## the gas-phase addition MoO2Cl2 + SiH2Cl2 → MoO(SiH2ClO)Cl3
ωB97X-D3(BJ) results
net charge on the Mo atom in reactant 1 by Hirshfeld partitioning: 0.89 e
bond distance d(Si–Cl) (reactant 2, reacting bond): 2.04 Å
second-reactant Mayer bond order for the Si–Cl bond that undergoes reaction: 1.18
Hirshfeld charge on Si in the second reactant: 0.35 e

## homogeneous gas reaction in which MoBr₄ oxidatively adds H₂ to afford MoH₂Br₄
ωB97X-D3(BJ) results
net charge on the Mo atom in reactant 1 by Hirshfeld partitioning: 0.49 e
length of the reacting H–H bond in the second reactant: 0.76 Å
H–H Mayer BO (reacting bond of reactant 2): 1.00

## gas-phase reaction MoO2Br2 + cyclo[NHSiH2NHSiH2] → MoO(cyclo[NSiH2NHSiH2])(OH)Br2, second reactant: a molecular model of a silazane ring of two Si; surface modeled: silicon nitride
ωB97X-D3(BJ) results
net charge on the Mo atom in reactant 1 by Hirshfeld partitioning: 0.83 e

## gas-phase oxidative addition MoCp(CO)(NO) + SiH2Cl2 → Mo(SiH2Cl)CpCl(CO)(NO)
ωB97X-V results
net charge on the Mo atom in reactant 1 by Hirshfeld partitioning: 0.43 e